Simulation summary

Ga on Mg's site next to N on O's site in MgO (Fm-3m) (charge +1, spin 1/2, about C2v symmetry, nucleus: Mg with 5 O at 2.08 to 2.11 Å and 1 N at 2.22 Å, 2.22 Å from the atom with the most spin) was studied in DD-PBE0 on HSE06 geometries, where its quadrupole coupling eQVzz/h of ²⁵Mg equals 0.86 MHz and its net spin on the atom (in its Voronoi cell) equals -0.003 electrons.